{"compound": "monoclinic Cd2CaCs2S4", "space_group": "C2/m", "method": "PBEsol", "bulk modulus B_0 [GPa]": 29}
{"compound": "cubic Au3AsSe4", "space_group": "P-43m", "method": "BEEF-vdW", "formation energy per atom [eV per atom]": 0.10}
{"compound": "tetragonal ordered ZnSe0.2Te0.8", "space_group": "I-4m2", "method": "MACE-MPA-0 (machine-learned potential)", "elastic constant C44 [GPa]": 29.47, "polycrystalline Poisson's ratio ν (Hill average)": 0.306, "polycrystalline P-wave velocity [km/s]": 3.766, "transverse sound velocity v_t of the polycrystalline aggregate [km/s]": 1.991, "Debye temperature from elastic constants [K]": 216.6}
{"compound": "cubic Al3TiN4", "space_group": "Pm-3m", "method": "PBEsol", "density of states N(E) averaged over approximately E_F ± 0.2 eV [states/eV per atom]": 0.168}
{"compound": "tetragonal CdAg2GeTe4", "space_group": "I-42m", "system": "ε_[100] = -3%, uniaxial", "method": "r²SCAN", "lattice constant c [Å]": 12.90, "ρ [g cm⁻³]": 5.901, "average distance from each atom to its closest neighbor [Å]": 2.689, "shortest Te nearest-neighbour distance [Å]": 2.625, "largest Te–ligand distance in the first coordination shell [Å]": 2.867, "mean strain normal to the load axis [%]": 1.261}
{"compound": "orthorhombic Hg3Mg2S4Se", "space_group": "Imm2", "method": "HSE06", "computed bandgap energy [eV]": 1.52}
{"compound": "triclinic C6H8Cl6Cu2N4", "space_group": "P-1", "system": "under biaxial strain of -0.8% in the (001) plane", "method": "rVV10", "remark": "not the ground state", "magnetic moment [μ_B/atom]": 0.08}
{"compound": "tetragonal AlZr4Mg3", "space_group": "P4/mmm", "method": "SCAN", "density of states N(E) averaged over approximately E_F ± 0.2 eV [states/eV per atom]": 0.671}
{"compound": "trigonal VZr2Hf3N6", "space_group": "P3m1", "system": "under biaxial strain of -1% in the (0001) plane", "method": "HSE06", "computed bandgap energy [eV]": 0.00}
{"compound": "AgAu5P", "space_group": "P4/mmm", "method": "PBEsol", "ρ [g cm⁻³]": 15.43, "average distance from each atom to its closest neighbor [Å]": 2.653, "unit-cell parameter a [Å]": 4.180, "lattice constant c [Å]": 6.924, "⟨d_NN⟩ (Ag site, 12-fold coordination) [Å]": 2.904}
{"compound": "triclinic ReTe2Cl12", "space_group": "P-1", "system": "ε_[001] = +1.2%, uniaxial", "method": "B1WC", "highest spin magnetic moment among all atomic sites [μ_B]": 2.405}
{"compound": "tetragonal Bi3Ba6N2", "space_group": "I4/mmm", "system": "ε_[110] = +2%, uniaxial", "method": "HSE06", "remark": "doubtful: it relaxed to a cell whose proportions differ from the given one's by over 8%", "V/N [Å³/atom]": 38.0}